Simulation summary

| compound | symmetry | theory | bulk modulus [GPa] | observed |
|---|---|---|---|---|
| rhombohedral CuGa₂Pt₄Y | R3̄m | r²SCAN | 148 | - |
| cubic Mo₃Ti | Fm3̄m | r²SCAN | 230 | - |
| TiFe4Si3 | P4/mmm | r²SCAN | 264 | - |
| Zr2Pt2In | P4/mbm | r²SCAN | 160 | - |
| cubic Ga₁₂IrSc₄ | Im3̄m | r²SCAN | 99 | - |
| rhombohedral Al₂Au₄CuLa | R3̄m | r²SCAN | 110 | - |
| L12 Al₃Lu | Pm3̄m | r²SCAN | 88 | - |
| titanite-type CaO₅Si₂ | - | r²SCAN | 181 | bulk modulus = 178.2 GPa (titanite A2/a, isothermal, A2/a phase stable above about 0.2 GPa, K' fixed at 4, high-pressure X-ray diffraction) |